Calculated properties

compound, symmetry, case, theory, largest lasting moment of a d shell in the paramagnet [μB], largest instantaneous moment of a d shell [μB], mass enhancement of the quasiparticles
FeIr6Cu, P4/mmm, -3.6% uniaxial strain along [110], PBEsol+DMFT, 1.151, 2.128, 1.308
Ni4Cu3, I4/mmm, -, PBEsol+DMFT, 0.286, 1.013, 2.112